DFT results

Compound	Space group	System	Method	Result
Nb2Cr2C3	C2/m, No. 12	-	r²SCAN	density ρ 6.95 g/cc; decomposition energy (negative if stable) -7 meV atom⁻¹; E_coh 6.47 eV/atom; electronic DOS g(EF) 0.30 per eV per atom
MgGaAlS4	I-4, No. 82	-	HSE	theoretical bandgap 4.23 eV
Ti3WC4	R-3m	-	r²SCAN	shear modulus G 216 GPa; Young's modulus of elasticity 521 GPa
C2H6Te2	C2/c, No. 15	-	evGW0 from r2SCAN	minimum vertical QP gap in eigenvalue-only self-consistent GW with fixed W (evGW0) 3.09 eV
K2PtCl6-type potassium hexahydridosilicate	-	-	diffusion Monte Carlo on cohesion (with LDA's fixed nodes, against r2SCAN)	DMC correction to E_coh 0.05 eV/atom
InSb2Se3	P-3m1, No. 164	-	r2SCAN+rVV10	density ρ 5.99 g/cc; decomposition energy (negative if stable) 26 meV atom⁻¹; E_coh 3.11 eV/atom; electronic DOS g(EF) 0.01 per eV per atom
Na2Li	P4/nmm, No. 129	-	r²SCAN	K0 9 GPa
RbHgAs	P63/mmc, No. 194	-	r2SCAN+rVV10	shear modulus G 19 GPa; Young's modulus of elasticity 47 GPa
marcasite-type iron diphosphide	-	-	r²SCAN	K0 188 GPa
Ho2Fe3Al	R-3m, No. 166	(10-17) face	r²SCAN	E_vac − EF 3.37 eV
BaAgP	P63/mmc, No. 194	(10-13) face	r²SCAN	surface formation energy 0.73 J/m2
AgIn2AsTe2	I-4m2, No. 119	-	r2SCAN+rVV10	density ρ 5.85 g/cc; decomposition energy (negative if stable) 12 meV atom⁻¹; E_coh 3.08 eV/atom
Ca2Ni6P5	I4/mmm, No. 139	-	r²SCAN	enthalpy of formation -0.82 eV/atom
aluminium antimonate	I-4, No. 82	-	r²SCAN	theoretical bandgap 3.91 eV
TiMoN2	Pmmn, No. 59	-	r²SCAN	K0 331 GPa
alpha-vanadium hemicarbide	-	-	r²SCAN	K0 260 GPa
wolframite indium orthotantalate	-	-	HSE	theoretical direct gap Eg^dir 5.50 eV
Ba2Pd12Ge7	P-6, No. 174	-	derived from r2SCAN and from the RPA on formation and cohesion (on r2SCAN's orbitals)	RPA formation energy minus that of the density functional 0.005 eV/atom
Ti6C3O2	C2/m, No. 12	(001) face	r²SCAN	surface formation energy 1.95 J/m2
MnCo3Si4	R3, No. 146	(01-12) face	r²SCAN	surface formation energy 1.92 J/m2
Li3Cu13	Im-3m, No. 229	-	r²SCAN	shear modulus G 43 GPa; Young's modulus of elasticity 116 GPa
Pd4AuBi	P4/mmm, No. 123	-	r²SCAN	V/N 16.9 A^3/atom
neodymium dititanate	P21, No. 4	-	r2SCAN+U	shear modulus G 80 GPa; Young's modulus of elasticity 206 GPa
perovskite CaNbO3	-	-	r2SCAN+DMFT at 600 K	magnetic-ion PDOS normalized to the total DOS at the poorer DMFT gap edge (0 when the gap is absent or determined by a wide band) 0.00 %